MgCdZn₂Te₄ (magnesium cadmium zinc telluride) (space group R3m), (11-20) slab, 8.8 Å thick film by DFT-r2SCAN -> calculated bandgap energy 2.32 eV
Mg-Zn-Ga compound Mg₄ZnGa (space group P4/mmm) by DFT-HSE06 -> calculated bandgap energy 0.00 eV